Ca2Cl3F in Pn-3m, no. 224; DFT (PBEsol) (remark: doubtful: the cell and its end members may not have kept one structure); enthalpy of mixing ΔH_mix from the Fm-3m end members CaF2 and CaCl2: 146.1 meV/atom